PET-OMat-S (machine-learned potential) predicts that FeAs (iron monoarsenide) [F-43m] (remark: without LO-TO splitting) has a highest zone-center phonon frequency of 311 cm⁻¹.
PET-MAD-S 1.6+D3(BJ) (machine-learned potential) predicts that ferroelectric lithium metatantalate (+2.25% biaxial strain parallel to (0001)) (remark: without LO-TO splitting) has a highest zone-center phonon frequency of 906 cm⁻¹.